{"compound": "amorphous InGaZnO4 (cooled at 3 K/ps)", "system": "In atom (bonded to 5 O; to 4 O without the defect; 3.46 Å from the defect) at an O vacancy holding one H (charge -1; as H on metal; the missing O was bonded to 3 Ga; nearest metals Ga at 1.9 Å, Ga at 2.4 Å, Ga at 2.5 Å, Ga at 2.7 Å and Zn at 3.4 Å)", "method": "LAK on r2SCAN geometries", "remark": "such values missed their lab check, which had only other elements; a learned potential made the glass; it may ionize in a larger cell; metals trap two of the electrons, and in HSE06 such forms are almost never as stable as charge +1", "¹¹⁵In quadrupolar coupling constant C_Q [MHz]": 146}